DFT results

formula, space group, case, theory, remark, result
indium(III) antimonide, -, "Be replacing In, μ_i = μ_i(pure element) for every species", hybrid DFT (HSE06), an unsure finite-size correction; not checked against measurements, "ΔH_f (E_F = E_VBM + E_g/2) 0.87 eV; preferred defect charge q with the electron chemical potential at mid-gap -1 e; formation energy (charge -1, Fermi level at VBM) 1.05 eV"
ordered Ga0.75Al0.25P, P-43m, "Sc replacing Ga, ordered compound, μ_i set to the pure elements", hybrid DFT (HSE06), a hybrid suits this metal reservoir poorly; not checked against measurements, "ΔH_f (E_F = E_VBM + E_g/2) -0.58 eV; preferred defect charge q with the electron chemical potential at mid-gap 0.00 e; formation energy (charge 0, Fermi level at VBM) -0.58 eV"
zincblende aluminium phosphide, -, "Se replacing P, μ_i = μ_i(pure element) for every species", hybrid DFT (HSE06), not checked against measurements, "ΔH_f (E_F = E_VBM + E_g/2) -0.45 eV; preferred defect charge q with the electron chemical potential at mid-gap 1 e; formation energy (charge +1, Fermi level at VBM) -1.59 eV"
ordered Mg0.125Zn0.875Se, F-43m, "Si replacing Mg, ordered compound, μ_i set to the pure elements", hybrid DFT (HSE06), not checked against measurements, "ΔH_f (E_F = E_VBM + E_g/2) 2.88 eV; preferred defect charge q with the electron chemical potential at mid-gap 2 e; formation energy (charge +2, Fermi level at VBM) 0.38 eV; formation energy (charge 0, Fermi level at VBM) 4.15 eV"